First-principles data

Nb8Mo6FeNi (Fmmm, #69)
functional: r²SCAN
remark: doubtful: it includes the strain energy of another functional's geometry
ΔEf: -0.05 eV per atom

Rb2O (R-3m, #166), Va(Rb)^× (site 2 of 2), 24 atoms per supercell
functional: r²SCAN
net spin magnetic moment per cell: 1 Bohr magnetons
maximum site-projected spin moment: 0.161 Bohr magnetons